Simulation summary

PBEsol predicts that the tetragonal NaInTe2(101) surface in No. 140 (10.8 Å thick film) has a CBM depth below vacuum of 4.05 eV.